Formula  Space group  System  Theory  Remark  Result
hexagonal CuMgP(10-10) surface  No. 186  film thickness 13.7 Å  r2SCAN meta-GGA  -  E_surf 1.33 J m⁻²
tetragonal Zn5AgSc4  No. 123  -  r²SCAN+SOC  doubtful: it includes the strain energy of another functional's geometry  formation energy per atom -0.34 eV atom⁻¹
YCu3O4  Pm-3n  neutral Cu vacancy, 32-atom cell, from the pure elements  DFT (PBEsol)  -  E_form 0.10 eV
monoclinic ordered In0.75Ga0.25Se0.5S0.5  No. 6  -  HSE06+D3(BJ)  -  calculated largest energy gap near the Fermi level 1.428 eV; calculated energy gap between occupied and unoccupied states 1.428 eV
tetragonal PtLaAs(110) surface  No. 109  film thickness 7.4 Å  r²SCAN+SOC  doubtful: the gap is so narrow that the bands may be crossed or inverted  calculated E_gap 0.10 eV
MgCd2S2Te  P3m1  (11-20) surface, 4.2 Å film  r2SCAN meta-GGA  -  calculated E_gap 2.91 eV
ReSTe  F-43m  Cu substituting for Re, 6.25% Cu  r2SCAN meta-GGA  -  cell parameter a 10.18 Å; ⟨dNN⟩ (dopant site, 3-fold coordination) 2.384 Å; change in cell volume per atom 1.165 %
cubic ZnCuAuRh(110) surface  No. 216  film thickness 10.6 Å  r2SCAN meta-GGA  -  density of states N(E) averaged over approximately EF ± 0.2 eV 0.349 states/eV per atom
orthorhombic CrSCl  No. 59  2D form, layer number N = 1  vdW-DF  -  valence band maximum below the vacuum level 6.49 eV
tetragonal Mo5V3  No. 123  -  DFT (PBEsol)  -  formation energy per atom -0.13 eV atom⁻¹
monoclinic GaAuCa(100) surface  No. 12  film thickness 7.7 Å  DFT (PBEsol)  -  E_surf 1.08 J m⁻²
Ag3Cu2  I4/mmm  (110) surface, 7.9 Å film  MEAM (force field)  -  E_surf 1.04 J m⁻²
monoclinic Rb2TeBr3ClI2  No. 8  -  AM05  doubtful  average electron effective mass 0.57 m0
cubic In7Ir3  No. 229  neutral indium interstitial, Ir-rich environment, 40 atoms per supercell  OFR2  doubtful: it includes the strain energy of another functional's geometry  E_form 1.86 eV
Fe2Pt5Ni5  C2/m  neutral Pt vacancy (next to 2 Fe, 7 Ni and 3 Pt), 36-atom cell  DFT (PBEsol)  -  density of states N(E) averaged over approximately EF ± 0.4 eV 1.224 states/eV per atom; spin polarization near EF -32.83 %; net μ_spin per cell 31.86 μ_B; maximum site-projected spin moment 3.022 μ_B
RhNi3Si2  Pmc21  (110) surface, 9.6 Å film  WC  -  density of states N(E) averaged over approximately EF ± 0.2 eV 0.557 states/eV per atom